Calculated properties

Crystal & Symmetry & Case & Theory & Result \\
\hline
La3Au2Zn9 & Immm & 197Au Mössbauer spectrum & DFT-r2SCAN & quadrupole splitting (Au) 2.05 mm/s; field gradient Vzz (Au) 17.6 ×10²¹ V/m²; field gradient's asymmetry (Au) 0.79 \\
monoclinic Ge2 Ir1 Rh1 & P2₁/m & 193Ir Mössbauer spectrum & DFT-r2SCAN & quadrupole splitting (Ir) 3.33 mm/s; field gradient Vzz (Ir) 21.2 ×10²¹ V/m²; field gradient's asymmetry (Ir) 0.34 \\
hexagonal In3 Ir1 Ni2 Y3 & P6̄2m & 193Ir Mössbauer spectrum & DFT-r2SCAN & quadrupole splitting (Ir) 2.01 mm/s; field gradient Vzz (Ir) 13.1 ×10²¹ V/m²; field gradient's asymmetry (Ir) 0.00 \\
orthorhombic Au1 Se2 Sr1 Te1 Y1 & Cmcm & 197Au Mössbauer spectrum & r2SCAN+rVV10 & quadrupole splitting (Au) 1.00 mm/s; field gradient Vzz (Au) 9.15 ×10²¹ V/m²; field gradient's asymmetry (Au) 0.42 \\
YAu3Al7 & R-3c & 197Au Mössbauer spectrum & DFT-r2SCAN & quadrupole splitting (Au) -0.71 mm/s; field gradient Vzz (Au) -6.07 ×10²¹ V/m²; field gradient's asymmetry (Au) 0.83 \\
rhombohedral Ir3 La2 Mn1 & R3̄m & 193Ir Mössbauer spectrum & DFT-r2SCAN & quadrupole splitting (Ir) 4.55 mm/s \\
orthorhombic Au1 Sb2 Sc5 & Pbam & 197Au Mössbauer spectrum & DFT-r2SCAN & quadrupole splitting (Au) 1.72 mm/s; field gradient Vzz (Au) 15.9 ×10²¹ V/m²; field gradient's asymmetry (Au) 0.37 \\
orthorhombic Au1 Ca1 La1 Pd1 & Amm2 & 197Au Mössbauer spectrum & DFT-r2SCAN & quadrupole splitting (Au) -1.03 mm/s; field gradient Vzz (Au) -9.72 ×10²¹ V/m²; field gradient's asymmetry (Au) 0.03 \\
rhombohedral Ir2 La3 & R3̄c & 193Ir Mössbauer spectrum & DFT-r2SCAN & quadrupole splitting (Ir) -1.73 mm/s; field gradient Vzz (Ir) -11.2 ×10²¹ V/m²; field gradient's asymmetry (Ir) 0.00 \\
tetragonal Au1 O1 Rb1 & I4/mmm & 197Au Mössbauer spectrum & DFT-r2SCAN & quadrupole splitting (Au) -4.64 mm/s; field gradient Vzz (Au) -43.5 ×10²¹ V/m²; field gradient's asymmetry (Au) 0.15 \\
Fe7Ir & P4/mmm & 193Ir Mössbauer spectrum & DFT-r2SCAN & quadrupole splitting (Ir) 0.06 mm/s \\
orthorhombic Au2 Ba3 Ga2 & Immm & 197Au Mössbauer spectrum & DFT-r2SCAN & quadrupole splitting (Au) -3.17 mm/s; field gradient Vzz (Au) -29.1 ×10²¹ V/m²; field gradient's asymmetry (Au) 0.40 \\
rhombohedral Au1 Ca2 N1 & R3̄m & 197Au Mössbauer spectrum & DFT-r2SCAN & quadrupole splitting (Au) 1.70 mm/s; field gradient Vzz (Au) 16.1 ×10²¹ V/m²; field gradient's asymmetry (Au) 0.00 \\
orthorhombic Au1 In1 O1 Y4 & Cmcm & 197Au Mössbauer spectrum & DFT-r2SCAN & quadrupole splitting (Au) 5.04 mm/s; field gradient Vzz (Au) 47.5 ×10²¹ V/m²; field gradient's asymmetry (Au) 0.05 \\
monoclinic Ca3 Ir2 La2 & C2/m & 193Ir Mössbauer spectrum & DFT-r2SCAN & quadrupole splitting (Ir) -3.42 mm/s; field gradient Vzz (Ir) -21.6 ×10²¹ V/m²; field gradient's asymmetry (Ir) 0.40 \\
orthorhombic Ir1 Mg6 Rh5 & Immm & 193Ir Mössbauer spectrum & DFT-r2SCAN & quadrupole splitting (Ir) -0.14 mm/s; field gradient Vzz (Ir) -0.88 ×10²¹ V/m²; field gradient's asymmetry (Ir) 0.38 \\
tetragonal Al2 Au1 Cu1 Te4 & I4̄ & 197Au Mössbauer spectrum & r2SCAN+rVV10 & quadrupole splitting (Au) 0.11 mm/s; field gradient Vzz (Au) 1.02 ×10²¹ V/m²; field gradient's asymmetry (Au) 0.00 \\
CrNiIr2 & Pmmm & 193Ir Mössbauer spectrum & DFT-r2SCAN & quadrupole splitting (Ir) 1.25 mm/s; field gradient Vzz (Ir) 8.11 ×10²¹ V/m²; field gradient's asymmetry (Ir) 0.01 \\
rhombohedral Au6 In1 Zn8 & R3̄ & 197Au Mössbauer spectrum & DFT-r2SCAN & quadrupole splitting (Au) -1.10 mm/s; field gradient Vzz (Au) -9.71 ×10²¹ V/m²; field gradient's asymmetry (Au) 0.64 \\
hexagonal Ir3 Mg2 Zn1 & P6₃/mmc & 193Ir Mössbauer spectrum & DFT-r2SCAN & quadrupole splitting (Ir) -4.36 mm/s; field gradient Vzz (Ir) -28.2 ×10²¹ V/m²; field gradient's asymmetry (Ir) 0.15 \\
tetragonal Ba1 Ir1 P2 Ru1 & I4̄m2 & 193Ir Mössbauer spectrum & DFT-r2SCAN & quadrupole splitting (Ir) 2.42 mm/s; field gradient Vzz (Ir) 15.7 ×10²¹ V/m²; field gradient's asymmetry (Ir) 0.00 \\
tetragonal Au1 Ni1 Zn6 & P4/mmm & 197Au Mössbauer spectrum & DFT-r2SCAN & quadrupole splitting (Au) 0.05 mm/s; field gradient Vzz (Au) 0.46 ×10²¹ V/m²; field gradient's asymmetry (Au) 0.00 \\
CoAuS2 & R-3m & 197Au Mössbauer spectrum & DFT-r2SCAN & quadrupole splitting (Au) -4.84 mm/s; field gradient Vzz (Au) -45.6 ×10²¹ V/m²; field gradient's asymmetry (Au) 0.00 \\
RhAuGe2 & R-3m & 197Au Mössbauer spectrum & DFT-r2SCAN & quadrupole splitting (Au) -3.21 mm/s; field gradient Vzz (Au) -30.3 ×10²¹ V/m²; field gradient's asymmetry (Au) 0.00 \\
monoclinic Ag2 Au1 Ba8 Pd1 & P2/m & 197Au Mössbauer spectrum & DFT-r2SCAN & quadrupole splitting (Au) 0.45 mm/s; field gradient Vzz (Au) 4.08 ×10²¹ V/m²; field gradient's asymmetry (Au) 0.54 \\
monoclinic Ir1 Te4 Ti1 & P2/m & 193Ir Mössbauer spectrum & r2SCAN+rVV10 & quadrupole splitting (Ir) 2.03 mm/s; field gradient Vzz (Ir) 13.2 ×10²¹ V/m²; field gradient's asymmetry (Ir) 0.01 \\
Pd3Ag3Au2 & Immm & 197Au Mössbauer spectrum & DFT-r2SCAN & quadrupole splitting (Au) 0.17 mm/s; field gradient Vzz (Au) 1.59 ×10²¹ V/m²; field gradient's asymmetry (Au) 0.21 \\
tetragonal Ag1 Au2 Ba1 In1 & I4̄m2 & 197Au Mössbauer spectrum & DFT-r2SCAN & quadrupole splitting (Au) -2.19 mm/s; field gradient Vzz (Au) -19.6 ×10²¹ V/m²; field gradient's asymmetry (Au) 0.57 \\
monoclinic Au1 N1 Sr6 & C2/m & 197Au Mössbauer spectrum & r2SCAN+rVV10 & quadrupole splitting (Au) 1.18 mm/s; field gradient Vzz (Au) 9.69 ×10²¹ V/m²; field gradient's asymmetry (Au) 0.98 \\
tetragonal Al6 Ir1 Sr1 & P4/mmm & 193Ir Mössbauer spectrum & DFT-r2SCAN & quadrupole splitting (Ir) 1.33 mm/s; field gradient Vzz (Ir) 8.60 ×10²¹ V/m²; field gradient's asymmetry (Ir) 0.00 \\
monoclinic Au1 Bi4 Pd1 & P2₁/c & 197Au Mössbauer spectrum & r2SCAN+rVV10 & quadrupole splitting (Au) 0.12 mm/s \\
cubic Ir2 Ni1 Te4 & Fd3̄m & 193Ir Mössbauer spectrum & DFT-r2SCAN & quadrupole splitting (Ir) -0.70 mm/s; field gradient Vzz (Ir) -4.55 ×10²¹ V/m²; field gradient's asymmetry (Ir) 0.00 \\